First-principles data

Task: estimate the r2SCAN result for neutral Va_{Zr} in V3WZr2 in R-3m (24-site supercell).
Answer: average nearest-neighbor outward relaxation at the defect site 0.063 Å and maximum host-atom displacement 0.126 Å